{"formula": "MnCr2Ti3(PO4)6", "sg": "P1", "xc": "r2SCAN+U", "electron effective mass for density of states calculations [m_0]": 13, "effective conduction band density of states (300 K) [per cm³]": 1.2e+21, "gap to the next-higher conduction band in the same spin channel [eV]": 0.01, "effective mass of a hole (m*_h) [m_0]": 13, "m_h* (DOS) [m_0]": 9.5, "N_v at 300 K [per cm³]": 7.3e+20}
{"formula": "Rb3AlSb2", "sg": "Ibam", "xc": "r2SCAN+rVV10", "electron effective mass for density of states calculations [m_0]": 0.18, "effective conduction band density of states (300 K) [per cm³]": 2e+18, "splitting between the lowest and second-lowest conduction bands [eV]": 0.73, "effective mass of a hole (m*_h) [m_0]": 1.0, "m_h* (DOS) [m_0]": 1.9, "N_v at 300 K [per cm³]": 6.6e+19}
{"formula": "gamma-sodium fluoroberyllate", "sg": "No. 62", "xc": "r2SCAN meta-GGA", "electron effective mass for density of states calculations [m_0]": 0.64, "effective conduction band density of states (300 K) [per cm³]": 1.3e+19, "splitting between the lowest and second-lowest conduction bands [eV]": 1.01, "effective mass of a hole (m*_h) [m_0]": 16, "m_h* (DOS) [m_0]": 15, "N_v at 300 K [per cm³]": 1.5e+21}
{"formula": "TlCrGe2Cl8", "sg": "No. 147", "xc": "r2SCAN+U+rVV10", "electron effective mass for density of states calculations [m_0]": 5.0, "effective conduction band density of states (300 K) [per cm³]": 2.8e+20, "gap to the next-higher conduction band in the same spin channel [eV]": 0.06, "spin splitting between the conduction band edges [eV]": 0.87, "effective mass of a hole (m*_h) [m_0]": 4.0, "m_h* (DOS) [m_0]": 3.8}
{"formula": "C9H18S2Te", "sg": "No. 4", "xc": "r2SCAN+rVV10", "electron effective mass for density of states calculations [m_0]": 4.3, "effective conduction band density of states (300 K) [per cm³]": 2.2e+20, "splitting between the lowest and second-lowest conduction bands [eV]": 0.09, "effective mass of a hole (m*_h) [m_0]": 5.8, "m_h* (DOS) [m_0]": 7.6, "N_v at 300 K [per cm³]": 5.3e+20}
{"formula": "InAl2Cl8", "sg": "C2/m", "xc": "r2SCAN+rVV10", "electron effective mass for density of states calculations [m_0]": 7.8, "effective conduction band density of states (300 K) [per cm³]": 5.5e+20, "gap to the next-higher conduction band in the same spin channel [eV]": 2.87, "effective mass of a hole (m*_h) [m_0]": 13, "m_h* (DOS) [m_0]": 14, "N_v at 300 K [per cm³]": 1.3e+21}
{"formula": "nickel titanium oxide", "sg": "No. 1", "xc": "r2SCAN+U", "electron effective mass for density of states calculations [m_0]": 9.5, "effective conduction band density of states (300 K) [per cm³]": 7.4e+20, "gap to the next-higher conduction band in the same spin channel [eV]": 0.06, "spin splitting between the conduction band edges [eV]": 0.03, "effective mass of a hole (m*_h) [m_0]": 6.5, "m_h* (DOS) [m_0]": 6.1}
{"formula": "KAcCu2H6", "sg": "No. 15", "xc": "r2SCAN meta-GGA", "electron effective mass for density of states calculations [m_0]": 0.61, "effective conduction band density of states (300 K) [per cm³]": 1.2e+19, "splitting between the lowest and second-lowest conduction bands [eV]": 0.60, "effective mass of a hole (m*_h) [m_0]": 1.0, "m_h* (DOS) [m_0]": 1.0, "N_v at 300 K [per cm³]": 2.6e+19}
{"formula": "AgCu2SiF8", "sg": "No. 2", "xc": "r2SCAN meta-GGA", "electron effective mass for density of states calculations [m_0]": 12, "effective conduction band density of states (300 K) [per cm³]": 1e+21, "gap to the next-higher conduction band in the same spin channel [eV]": 0.96, "spin splitting between the conduction band edges [eV]": 0.98, "m_h* (DOS) [m_0]": 21, "N_v at 300 K [per cm³]": 2.3e+21}
{"formula": "CsFeGaF6", "sg": "Imma", "xc": "r2SCAN+U", "electron effective mass for density of states calculations [m_0]": 0.52, "effective conduction band density of states (300 K) [per cm³]": 9.4e+18, "gap to the next-higher conduction band in the same spin channel [eV]": 0.75, "m_h* (DOS) [m_0]": 40, "N_v at 300 K [per cm³]": 6.2e+21, "spacing between the uppermost valence band and the next one of like spin [eV]": 1.96}
{"formula": "MgAl2O4", "sg": "Pnma", "xc": "r2SCAN meta-GGA", "electron effective mass for density of states calculations [m_0]": 0.39, "effective conduction band density of states (300 K) [per cm³]": 6.2e+18, "splitting between the lowest and second-lowest conduction bands [eV]": 1.62, "effective mass of a hole (m*_h) [m_0]": 1.6, "m_h* (DOS) [m_0]": 2.1, "N_v at 300 K [per cm³]": 7.7e+19}
{"formula": "KIn2WF8", "sg": "No. 12", "xc": "r2SCAN+U", "electron effective mass for density of states calculations [m_0]": 2.8, "effective conduction band density of states (300 K) [per cm³]": 1.2e+20, "gap to the next-higher conduction band in the same spin channel [eV]": 0.73, "effective mass of a hole (m*_h) [m_0]": 1.0, "m_h* (DOS) [m_0]": 7.1, "N_v at 300 K [per cm³]": 4.7e+20}